Simulation summary

compound, symmetry, method, remark, band gap pressure coefficient [meV/GPa], computed hydrostatic deformation potential of the gap (dE_g/dlnV) [eV], "computed direct band gap deformation potential ∂Eg,dir/∂ln V [eV]", modulus of hydrostatic compression [GPa], experimental value
BaP, C2/m, r2SCAN+rVV10, -, -48.6, 1.91, 1.91, 39.3, -
CaMg2Ga2N4, Cm, r²SCAN, -, 41.6, -5.36, -5.56, 129, -
DyAsO4, I4_1/amd, r²SCAN, 4f levels left out, 41.1, -5.88, -5.88, 143, -
ZnCrO4, Cmcm, r²SCAN, -, -20.9, 1.56, 1.56, 74.3, -
coesite (SiO2), -, r²SCAN, -, 58.0, -5.92, -8.05, 102, "bulk modulus 96 GPa (coesite, single crystal, isothermal, static compression)"
Ba3AlO4F, Pnma, r²SCAN, -, 40.4, -3.21, -2.76, 79.7, -
foordite (SnNb2O6), -, r²SCAN, -, -26.1, 2.79, 3.08, 107, -
ScBr2Cl, C2/m, r2SCAN+rVV10, -, -225, 3.14, 3.14, 14.0, -